SrCdSn2O6 (R3) was studied in B3PW91, where its calculated VBM–CBM gap equals 3.1 eV.